DFT results

crystal; space group; case; functional; remark; result
Ni3Si; Pm-3m; F trapped at a vacancy of Ni; DFT-r2SCAN; not checked against measurements; "log10 of the vacancies per host atom needed to trap half of the F (100 °C) -31.8; log10 of the vacancies per host atom needed to trap half of the F (400 °C) -18.1; log10 of the vacancies per host atom needed to trap half of the F (800 °C) -11.8"
gas-phase reaction GeBr4 + NH3 → GeBr3(NH2) + HBr; -; -; PBE0-D3(BJ); "not checked against measurements; the barrier from the reactants' complex may be much higher"; "activation enthalpy at 298 K (one step, from separated reactants) 58.8 kJ/mol; activation entropy at 298 K and 1 bar (one step, from separated reactants) -143 J/(mol K)"
ZrF₄(-111) in the β phase; -; reaction Zr* + 4 F* + 2 SiBr4(g) → Zr vacancy + ZrF2Br2(g) + 2 SiFBr3(g) at a top Zr atom (originally bonded to 6 F), 1.80 nm² cell; RPBE//r²SCAN+rVV10; r2SCAN+rVV10 missed its lab check on which materials etch; overall reaction energy per atom removed 0.08 eV
a regular Hf-O bond near the interface of amorphous HfO2 on amorphous In2O3; -; 2.0 Å into the amorphous HfO2 from interface 1, total charge 0, reaction: Hf-O + H2 → Hf-H + H-O; DFT-HSE06; "one path at one site in one model; may include a change elsewhere in the stack; not checked against measurements"; "energy of the initial state relative to the neutral site alone and H2 in the gas 0.71 eV; energy of the transition state relative to the neutral site alone and H2 in the gas 1.57 eV; energy of the final state relative to the neutral site alone and H2 in the gas 1.00 eV"
unsupported w-ZnO(10-10) film (P6_3mc, 6 cation layers); -; 2×1 cell, with 1 × (3 O replaced by 2 N) on each face per 34 Å² cell; r²SCAN+rVV10; not checked against measurements; "polar displacement in the film's middle as a share of the bulk's (along the bulk's direction) 99 %; polar displacement of the cations relative to the anions in the film's middle (in-plane magnitude) 0.619 Å; polar displacement of the cations relative to the anions in the film's middle (out-of-plane magnitude) 0.000 Å"
a-In–Ga–Zn–O with cation ratio In:Ga:Zn = 2:1:2; -; "O atom (neighbours In at 2.13 Å (which has 5 O), In at 2.20 Å (6 O), In at 2.22 Å (5 O), In at 2.52 Å (6 O); 2.34 Å from the defect) at an O vacancy (charge +2; the missing O was bonded to 3 In and 1 Zn; nearest metals In at 2.1 Å, Zn at 2.1 Å, In at 2.3 Å, In at 2.7 Å and In at 3.3 Å), 1 eV broadening, energy scale calibrated to ZnO's measured peak"; LAK with a full core hole on r²SCAN geometries; "such values missed their lab check; a learned potential made the glass"; "onset of the O K-edge absorption (where the cross-section reaches 0.25 Mb) 530.89 eV; centroid of the O K-edge absorption (over 528 to 548 eV) 538.20 eV; peak energy of the O K-edge absorption (1st of 4 peaks) 532.7 eV; peak energy of the O K-edge absorption (2nd of 4 peaks) 535.4 eV; peak energy of the O K-edge absorption (3rd of 4 peaks) 538.4 eV; peak energy of the O K-edge absorption (4th of 4 peaks) 543.0 eV"
bare TiSi₂ (C54) (001); -; "tetrakis(dimethylamido)hafnium adsorbed on a full inhibitor layer of (dimethylamino)trimethylsilane (bound by SiMe3(NMe2) → SiC3H9* + C2H6N*; 1.3 per nm²), less one molecule per cell,, 1.57 nm² cell, gas at 10 Pa"; transition-state theory on rev-vdW-DF2//r²SCAN+rVV10; "not checked against measurements; the inhibitors move aside, over an unknown barrier; the slab has a lower form; with estimated vibrations"; log10 of the equilibrium fractional coverage by the intact molecule, ignoring reactions (250 °C) 0.0
methylated a-SiO₂ representing SiOCH, with surface densities of 2.8 nm⁻² for Si-CH₃ and 1.4 nm⁻² for OH; -; "reaction O-[C3H9Si]* + Ru(EtCp)(NC4H4) → O-Ru(NC4H4)* + [C3H9Si]EtCp (Ru(EtCp)(NC4H4) = (ethylcyclopentadienyl)(pyrrolyl)ruthenium) at a full inhibitor layer of (dimethylamino)trimethylsilane (bound by SiMe3(NMe2) + H* → SiC3H9* + C2H7N; 0.7 per nm²), 1.45 nm² cell"; ωB97M-V//r²SCAN+rVV10; "not checked against measurements; one patch of a glass that a learned potential made; the slab may have a lower form"; "reaction energy (from the separated reactants to the adsorbed products) 2.36 eV; reaction energy (from the separated reactants to the separated products) 3.73 eV"
β-Si3N4; P63/m; C on Si's site, in its lowest form at each charge; DFT-HSE06; not checked against measurements; "change in formation energy at a hydrostatic volume change of -1.5% (charge 0) -279 meV; change in formation energy at a hydrostatic volume change of +1.5% (charge 0) 269 meV; change in formation energy at -2% biaxial strain in the (001) plane (charge 0) -595 meV; change in formation energy at +2% biaxial strain in the (001) plane (charge 0) 532 meV; change in formation energy at -1% strain under uniaxial stress along [100] in the most favourable orientation (charge 0) -96 meV; change in formation energy at +1% strain under uniaxial stress along [100] in the most favourable orientation (charge 0) 66 meV"
monoclinic ZrO₂; #14; Li_Zr defect, net spin 1 μB at charge -2 and 0 μB at charge -3; DFT-r2SCAN; "one charge is never the lowest (negative U); such barriers missed their lab check, and real ones can be far lower"; classical capture barrier from the configuration-coordinate curves (electron capture at charge -2) 1.03 eV
Mn substituting for Si at the coincidence interface of C54 TiSi2(001) with Si-terminated 3C-SiC(111); -; substituting on the most open Si site, one solute atom per 0.59 nm², matched at 3:7 surface cells, rotated by 10.7°, SiC strained by 1.6% and 1%, with a the shortest axis and c the longest; DFT-r2SCAN; "not checked against measurements; an idealized interface, with no sites tried inside the SiC"; segregation energy from a substitutional site in bulk TiSi2 (negative if bound) -2.18 eV
amorphous oxide of Ga and Zn in the atomic ratio 5:1; -; "Ga atom (neighbours O at 1.81, 1.82, 1.87 and 1.89 Å; nearest metal Ga at 3.02 Å; 5.18 Å from the defect) at an O vacancy holding one H (charge 0; as H on metal; the missing O was bonded to 3 Ga; nearest metals Ga at 1.8 Å, Ga at 1.9 Å, Ga at 2.8 Å, Ga at 2.9 Å and Zn at 3.4 Å)"; HSE06 on r²SCAN geometries; "not checked against measurements; a learned potential made the glass; the structure isn't a minimum in HSE06; this method's Ga and In couplings were 30 to 70% too small in two measured radicals; the isotropic part lacks core polarization; this form is never the stable one in HSE06"; "isotropic ⁶⁹Ga hyperfine coupling 41.3 MHz; principal ⁶⁹Ga hyperfine value (smallest in size) 38.4 MHz; principal ⁶⁹Ga hyperfine value (middle in size) 38.9 MHz; principal ⁶⁹Ga hyperfine value (largest in size) 46.5 MHz"
RuH(PF₃)₂* ⟶ Ru(PF₃)₂* + H* dissociation on the mixed Ru/Si-terminated (110) facet of RuSi (CsCl type); -; -; rev-vdW-DF2; this method puts whole depositions too far uphill; reaction energy (each species adsorbed separately) 0.27 eV
clean Si(100)-p(2×2) surface with asymmetric dimers; -; "C atom (in C5MoO5; bonded to O and Mo; one of 5 alike) of reacted Mo(CO)6 (split into C5MoO5 (on Si) and CO (on Si)), coverage 0.85 per nm²"; r²SCAN ΔSCF on r²SCAN+rVV10 geometries; "not checked against measurements; other products may be lower"; initial-state part of the C 1s shift (relative to C bonded to O and Mo in gaseous hexacarbonylmolybdenum) 0.16 eV
an isolated pair of neutral Mg and Te atoms; -; lowest electronic state found, relative to the separate atoms; scalar-relativistic Hartree-Fock; not checked against measurements; "interaction energy (2 Å apart) 1.895 eV; interaction energy (2.2 Å apart) 0.391 eV; interaction energy (2.4 Å apart) -0.554 eV"
adsorbate-free GaAs(001) with the c(4×4)α structure; -; "reaction PH3(g) → PH2* + H* (dissociative adsorption; PH2 goes to the Ga atom and H to the As atom) at the two atoms of one dimer (bare Ga and bare As), the dimer is the middle one of its block, 1.28 nm² cell"; RPBE//r²SCAN+rVV10; not checked against measurements; "adsorption energy before reaction (negative if bound) -0.26 eV; reaction energy (from the separated reactants to the product) 0.01 eV"
all-amorphous HfO₂-on-SiO₂ stack; -; "O atom (bonded to 3 Hf at 2.05 to 2.08 Å; 4.7 Å into the amorphous HfO2 from the interface) in a stack"; DFT-HSE06; one small model of the interface; intrinsic-atomic-orbital (IAO) charge of O (ground state) -0.74 e
InGaZnO₄ in the amorphous state; -; "O atom (bonded to 2 In, 1 Ga and 1 Zn; 3.86 Å from the defect) at interstitial H (charge -1; as a hydroxyl; nearest metals Zn at 2.4 Å, Zn at 2.5 Å, In at 2.6 Å, Zn at 3.0 Å and Ga at 3.4 Å)"; DFT-r2SCAN; "such values missed their lab check; a learned potential made the glass; metals trap two of the electrons, and in HSE06 such forms are almost never as stable as charge +1"; "quadrupole coupling C_Q of ¹⁷O -2.03 MHz; field-gradient asymmetry η 0.84"
gaseous BCl2(NEtMe)⁺; -; doublet, cation of: dichloro(ethylmethylamino)borane; ωB97X-D3(BJ); -; "Hirshfeld charge on the B atom 0.23 e; Hirshfeld charge on each Cl atom 0.06 e; Hirshfeld charge on the ethylmethylamido ligand 0.66 e; Hirshfeld spin population on the B atom 0.04; Hirshfeld spin population on each Cl atom 0.03; Hirshfeld spin population on the ethylmethylamido ligand 0.90"
β-Ga2O3 (C2/m) with S on 2.78% of the O sites (1.6×10²¹ cm⁻³); -; periodic array of neutral dopants, site beside 3 Ga (1 of them tetrahedral), at the undoped r2SCAN lattice, no spin-orbit coupling; TASK on r²SCAN geometries; not checked against measurements; number of free carriers per dopant in the host's bands 0.00
the gas-phase dissociation RhF(OH) → Rh(OH) + F; -; -; B2GP-PLYP-D3(BJ)//ωB97X-D3(BJ); not checked against measurements; bond dissociation energy at 0 K 4.35 eV
TiN(111) surface with a full O monolayer at bulk-continuation N sites, one in three O present as O-H; -; reaction butanal → C4H7O* + H* (by C-H scission), 0.93 nm² cell, gas at 10 Pa; transition-state theory on r²SCAN+rVV10; "this method missed its lab check on sticking probabilities; a lower path may exist; with estimated vibrations"; "log10 of the prefactor of the reaction from the adsorbed state in s⁻¹ (250 °C) 11.6; log10 of the rate constant of the reaction from the adsorbed state in s⁻¹ (250 °C) -22.1"
NH₂* on Rh(111) at an acac precoverage of 1.3 nm⁻²; -; 1.57 nm² cell, acac: acetylacetonate; optB88-vdW//rev-vdW-DF2; the same calculation in rev-vdW-DF2 missed its lab check on clean surfaces; formation energy (against NH3(g) and H2(g)) -0.51 eV
Ge DB backed by three Ge atoms near the Ge(001)/GeO₂ interface; -; 0.9 Å into the Ge from interface 1, total charge 0, reaction: Ge• + H2 → Ge-H + H; r²SCAN+rVV10; "one path at one site in one model; not checked against measurements"; forward barrier 1.46 eV